DFT results

When K2HgMnCl6 (No. 2) is calculated with r2SCAN+U+rVV10 shifted to the HSE06 gap, the static refractive index n(0) is 1.85, the optical dielectric constant is 3.43, the real refractive index (589 nm) is 1.92, the long-wavelength Δn is 0.022, the birefringence at 589 nm is 0.027 and the direct optical absorption onset E_onset at 1 μm⁻¹ is 3.22 eV.

When Ba2SrPd4Sn3 (No. 115) is calculated with DFT-r2SCAN, the interband part of Im ε(ω) at a photon energy of 3 eV is 9.0 and the interband part of Im ε(ω) at a photon energy of 5 eV is 5.3.

We ran DFT-r2SCAN on AlZr4N2S (No. 187) and found that its σ_abs/V for a small spherical nanoparticle in water at λ = 400–700 nm is 16 μm²/μm³ and its σ_abs/V for a small spherical nanoparticle in water at λ = 700–1350 nm is 5.9 μm²/μm³.

When LiZnPO4·H2O (No. 29) is calculated with DFT-HSE06, the calculated band gap Eg is 6.42 eV.

We ran DFT-r2SCAN on WAlGe (No. 107) and found that its germanium electric field gradient (Vzz) is 2.21 ×10²¹ V/m², its ηQ(Ge) is 0.00, its abs(CQ) for Ge is 10.5 MHz and its highest NQR transition frequency for Ge is 1.75 MHz.

When ScPdCuSn (No. 216) is calculated with DFT-r2SCAN, the shear elastic modulus is 31.6 GPa, the modulus of elasticity in tension is 87.5 GPa, the Poisson's ratio ν is 0.38, the ρ is 8.20 g/cm³, the bulk modulus under hydrostatic loading is 124 GPa and the universal anisotropy index A^U is 6.0.

When Y2AuGa (No. 11) is calculated with DFT-r2SCAN, the interband part of Im ε(ω) at a photon energy of 0.5 eV is 45, the interband part of Im ε(ω) at a photon energy of 0.75 eV is 56, the interband part of Im ε(ω) at a photon energy of 1 eV is 39, the interband part of Im ε(ω) at a photon energy of 1.25 eV is 30, the interband part of Im ε(ω) at a photon energy of 1.5 eV is 19 and the interband part of Im ε(ω) at a photon energy of 2 eV is 15.

We ran DFT-r2SCAN on Ni14RhPt (Amm2) and found that its PDOS(EF) of nickel 3d orbitals per eV per atom of Ni is 1.03, its PDOS(EF) of rhodium 4d orbitals per eV per atom of Rh is 0.83 and its PDOS(EF) of platinum 5d orbitals per eV per atom of Pt is 0.50.

When NiPd3Cu12 (No. 123) is calculated with DFT-r2SCAN, the average Ni Bader charge is -0.07 e, the average Pd Bader charge is -0.40 e and the average Cu Bader charge is 0.11 e.

When Co2(TeO3)Cl2 (No. 11) is calculated with r2SCAN+U+rVV10, the bulk modulus divided by modulus of rigidity is 2.26, the longitudinal wave speed cL is 4.33 km/s, the shear sound velocity is 2.28 km/s, the average acoustic velocity is 2.55 km/s, the T_Debye is 299 K and the κph,min is 0.77 W m⁻¹ K⁻¹.

When CuFeV4O12 (No. 5) is calculated with DFT-HSE06, the calculated direct gap Eg^dir is 1.11 eV.

When Ti2Ir3Zn2 (No. 12) is calculated with DFT-r2SCAN, the average Bader volume of Ti is 8.9 Å³, the average Bader volume of Ir is 20.4 Å³ and the average Bader volume of Zn is 12.5 Å³.